Simulation summary

When W2V2S5Te3 (Cm) (+2.4% biaxial strain in the (100) plane, other dimensions held) is calculated with PBE+D3(BJ), the DOS within ~0.4 eV of E$_{F}$ is 0.446 states/eV per atom, the total energy per atom referenced to zero strain is 13.43 meV atom⁻¹ and the mean in-plane normal stress in the tension-positive convention is 4.568 GPa.

When cubic LiZn$_{13}$ (Fm-3c, no. 226) is calculated with BLYP, the DOS within ~0.4 eV of E$_{F}$ is 0.146 states/eV per atom.

We ran WC on fcc Co (ISPIN = 1) and found that its DOS within ~0.4 eV of E$_{F}$ is 2.128 states/eV per atom.

When Ti3NbO8 (P2/m) is calculated with r2SCAN (remark: doubtful), the DOS within ~0.4 eV of E$_{F}$ is 0.314 states/eV per atom.

We ran PBEsol on HfTi3Si8 (Amm2) (-3% biaxial strain in the (100) plane) and found that its DOS within ~0.4 eV of E$_{F}$ is 0.264 states/eV per atom, its total energy per atom referenced to zero strain is 23.95 meV atom⁻¹ and its mean in-plane normal stress in the tension-positive convention is -8.727 GPa.

We ran PBEsol on IrRh2Al3 (C2/m) (-2.4% biaxial strain in the (001) plane) (remark: doubtful: the average over energy may be far from the value at the Fermi level itself, and can even change the other way) and found that its DOS within ~0.4 eV of E$_{F}$ is 0.272 states/eV per atom.

We ran LDA on In4ScSbAs5N (P3m1) and found that its DOS within ~0.4 eV of E$_{F}$ is 0.172 states/eV per atom.

When trigonal InBPAs (P3m1, no. 156) is calculated with PBE+SOC, the DOS within ~0.4 eV of E$_{F}$ is 0.377 states/eV per atom.

When Cu6SeS5 (P3m1) (at 1.5 GPa) is calculated with optB88-vdW, the DOS within ~0.4 eV of E$_{F}$ is 0.342 states/eV per atom.

When orthorhombic NbMoSe$_{4}$ (Pmma, no. 51) (external pressure of 2 GPa) is calculated with rVV10 (remark: doubtful), the DOS within ~0.4 eV of E$_{F}$ is 0.516 states/eV per atom.

When FeCoB (Amm2) (+3% uniaxial strain along [100]) is calculated with WC, the DOS within ~0.4 eV of E$_{F}$ is 0.892 states/eV per atom, the spin polarization near the Fermi level is -33.59 % and the largest local magnetic moment (spin contribution) is 2.230 μB.

We ran PBE on SnSi5C3Ge3 (P3m1) (-0.5% uniaxial strain along [0001]) and found that its DOS within ~0.4 eV of E$_{F}$ is 0.125 states/eV per atom, its total energy per atom referenced to zero strain is 0.334 meV atom⁻¹ and its axial stress under uniaxial loading (tensile positive) is -1.247 GPa.

When orthorhombic Ti$_{3}$VO$_{8}$ (C222, no. 21) (uniaxial strain ∥ [100]: -3%) is calculated with PBEsol+U (remark: doubtful), the DOS within ~0.4 eV of E$_{F}$ is 0.192 states/eV per atom and the spin polarization near the Fermi level is 99.96 %.

When trigonal AgCu$_{2}$Sb (P3m1, no. 156) is calculated with PBE+D3(BJ), the DOS within ~0.4 eV of E$_{F}$ is 0.371 states/eV per atom.

We ran r2SCAN on TiTa3O8 (P2/m) and found that its DOS within ~0.4 eV of E$_{F}$ is 0.383 states/eV per atom, its spin polarization near the Fermi level is 28.57 % and its largest local magnetic moment (spin contribution) is 0.427 μB.

We ran GFN1-xTB (tight binding) on WMo2ReS8 (Imm2, no. 44) (biaxially strained by +1.6% in the (010) plane) (remark: doubtful: it relaxed to a cell whose proportions differ from the given one's by over 8%) and found that its DOS within ~0.4 eV of E$_{F}$ is 0.232 states/eV per atom, its total energy per atom referenced to zero strain is 4.880 meV atom⁻¹ and its mean in-plane normal stress in the tension-positive convention is 2.807 GPa.

When monoclinic GaB$_{3}$N$_{2}$P$_{2}$ (Cm, no. 8) (-2% (001) biaxial strain) is calculated with PBE+D3(BJ), the DOS within ~0.4 eV of E$_{F}$ is 0.092 states/eV per atom, the total energy per atom referenced to zero strain is 9.162 meV atom⁻¹ and the mean in-plane normal stress in the tension-positive convention is -6.903 GPa.

When monoclinic WMo$_{3}$Te$_{8}$ (Pm, no. 6) (uniaxial strain ∥ [010]: +0.5%) is calculated with PBE+D3(BJ), the DOS within ~0.4 eV of E$_{F}$ is 0.349 states/eV per atom, the total energy per atom referenced to zero strain is 0.156 meV atom⁻¹ and the axial stress under uniaxial loading (tensile positive) is 0.524 GPa.

We ran rSCAN on tetragonal Fe$_{2}$Sb (P4/nmm, no. 129) (remark: not the ground state) and found that its DOS within ~0.4 eV of E$_{F}$ is 0.788 states/eV per atom and its largest local magnetic moment (spin contribution) is 2.795 μB.

We ran PBE on Ti2RuNiSi2 (P21/m) and found that its DOS within ~0.4 eV of E$_{F}$ is 0.710 states/eV per atom, its VRH shear modulus G is 86.44 GPa and its Hill-averaged Young's modulus is 223.7 GPa.

We ran PBEsol on AlB5P6 (Amm2) and found that its DOS within ~0.4 eV of E$_{F}$ is 0.066 states/eV per atom.

When monoclinic ZrTi$_{7}$N$_{4}$ (Cm, no. 8) (under biaxial strain of +2% in the (001) plane, other dimensions fixed) is calculated with LDA, the DOS within ~0.4 eV of E$_{F}$ is 0.556 states/eV per atom.

When monoclinic Ti$_{4}$GeSi$_{7}$ (C2, no. 5) is calculated with WC, the DOS within ~0.4 eV of E$_{F}$ is 0.359 states/eV per atom.

We ran PBEsol on hexagonal Mg$_{2}$Ni (P6$_{2}$22, no. 180) (+1.2% (10-10) biaxial strain) and found that its DOS within ~0.4 eV of E$_{F}$ is 0.518 states/eV per atom, its total energy per atom referenced to zero strain is 2.108 meV atom⁻¹ and its mean in-plane normal stress in the tension-positive convention is 1.575 GPa.